Compound; Symmetry; Theory; Result
CuMn4(107) slab; I4/mmm, #139; r2SCAN; surface energy 1.82 J m⁻²
Ti2NiLa4N7; I4mm, #107; r2SCAN; "D_calc 6.22 g/cm³; signed distance to the hull of all other phases (positive above) 44 meV per atom; cohesive energy (E_coh) 6.01 eV/atom"